DFT results

compound & case & functional & calculated gap of the thin slab with its surface states (before the step) [eV] & highest occupied level of the slab (before the step, relative to vacuum) [eV] & lowest unoccupied level of the slab (before the step, relative to vacuum) [eV] & calculated gap of the thin slab with its surface states (with the products adsorbed) [eV] \\
\hline
β-Si$_{3}$N$_{4}$(0001) surface with 6.0 NH$_{2}$ groups and 6.0 NH groups per nm² & etch step (*N)2HfF2 + H2O(g) → (*N)HfF2(OH) + *NH (H2O breaking the Hf-N back bond; once the site has reacted with 1 HF; Hf in place of the reacting Si atom; the site also has a dative bond to *NH; the site also has a dative bond to *NH2), 1.50 nm² surface cell & HSE06-D3(BJ)//r²SCAN+rVV10 & 4.52 & -5.33 & -0.81 & 4.79 \\